With RPBE on r²SCAN+rVV10 geometries, we obtain for one scandium atom on free-standing monolayer 1H-WS2 with a vacancy of one tungsten and all its six sulfur neighbours (remark: not checked against measurements; the empty opening is metastable; assumes that the spin changes freely; leaving the opening costs more) a trans-sheet penetration energy barrier measured from the as-landed position of 0.32 eV.
Calculations on one Se atom on free-standing monolayer h-BN with a 21.8° tilt boundary of pentagons and heptagons, with B-B bonds (the relaxed defect's two sides differ, and one is called the upper) with rev-vdW-DF2 on r²SCAN+rVV10 geometries (remark: r2SCAN+rVV10 missed the one such barrier measured; bonds of the sheet break open; the atom probably desorbs more easily than it passes; partly strain, at r2SCAN+rVV10's lattice constant) yield an activation energy for crossing the sheet downward from its landing site of 5.44 eV and a barrier to pass through the sheet from where it lands, from below of 4.44 eV.
With r²SCAN+rVV10, we obtain for a single Nb adatom on freestanding monolayer graphene with a divacancy edged by 4 alternating N and O dopants (remark: not checked against measurements; a trap on the path costs more to leave; leaving the opening costs more) a trans-sheet penetration energy barrier measured from the as-landed position of 0.78 eV.
With rev-vdW-DF2 on r²SCAN+rVV10 geometries, we obtain for Cs adatom on a free-standing GaS monolayer containing a single top-layer S vacancy (remark: not checked against measurements) a top-to-bottom penetration barrier (Eb) from the as-landed adsorbed state of 4.71 eV and a penetration barrier from below, relative to the landing site of 4.73 eV.
With HSE06+rVV10 on r²SCAN+rVV10 geometries, we obtain for a single In adatom on suspended single-layer 1H-MoS2 in which one vertical S pair is replaced by O (remark: not checked against measurements) a trans-sheet penetration energy barrier measured from the as-landed position of 5.88 eV.
Calculations on one Br atom on free-standing pristine monolayer 1H-WSe2 with r²SCAN+rVV10 (remark: r2SCAN+rVV10 missed the one such barrier measured; bonds of the sheet break open; new bonds form within the sheet; the atom probably desorbs more easily than it passes) yield an energy barrier from its landing spot through the sheet to the opposite side of 7.82 eV.
With RPBE on r²SCAN+rVV10 geometries, we obtain for a single Cs adatom on freestanding monolayer graphene with a divacancy edged by 4 alternating N and O dopants (remark: not checked against measurements) a trans-sheet penetration energy barrier measured from the as-landed position of 5.91 eV.
With RPBE on r²SCAN+rVV10 geometries, we obtain for a single Pb atom on free-standing graphene with an O-doped divacancy (4 rim C atoms replaced by O) (remark: not checked against measurements; the highest hop lies on one face, not in the crossing) a trans-sheet penetration energy barrier measured from the as-landed position of 1.84 eV.